First-principles data

When TiCrLiO$_4$ [No. 74] (biaxially strained by +0.8% in the (010) plane) is calculated with DFT (LDA), the maximum local spin moment is 2.436 Bohr magnetons.